With PBEsol + spin-orbit coupling, we obtain for calcium lanthanum telluride (CaLa4Te5) (No. 139) a ρ (I ∥ a) at room temperature of 26 μΩ cm and a ρc(300 K) of 50 μΩ cm.